DFT results

La4Sn2Sb in I-42d by r²SCAN (remark: the magnetic order is undecided) → largest atom-resolved magnetic moment 0.08 μ_B, μ_0M 0.04 T, absolute spin polarisation at the Fermi level 29 %, ferromagnetic stabilization energy relative to the lowest competing magnetic order 1 meV per magnetic atom
monoclinic Ba3Au4Sb4 in C2/m by r2SCAN+rVV10 → shear modulus of elasticity 26 GPa, Young's modulus 68 GPa
rhombohedral CeAg3Te3 in R-3 by r2SCAN+rVV10 → compression modulus 42 GPa
hexagonal LaZrTa3O11 in P6322 by r2SCAN+rVV10 → density ρ 7.35 g/cm3, E_hull (compound itself excluded from the hull) 14 meV/atom, cohesive energy per atom 7.59 eV per atom
Ta6S in P-1, interstitial H by r²SCAN → binding energy for single-H insertion 0.36 eV, volume change on inserting one H atom 1.6 Å³, H-induced change in net cell magnetic moment (one atom added) 0.00 μ_B
tetragonal Pd4CdSi2 in P42/mnm by r²SCAN → density ρ 9.10 g/cm3, E_hull (compound itself excluded from the hull) 122 meV/atom, cohesive energy per atom 4.30 eV per atom, DOS(E_F) 0.32 per eV per atom
tetragonal La5GeSe4 in I4/m by r²SCAN → compression modulus 69 GPa
tetragonal ScMnPt2(111) slab in P4/mmm by r²SCAN → E_surf 1.45 J/m^2